When antifluorite potassium telluride(331) surface (K-terminated, with Te beneath) is calculated with r2SCAN+rVV10, the offset of occupied surface levels above the VB edge is 0.41 eV and the mean in-plane tensile surface stress is 0.1 N/m.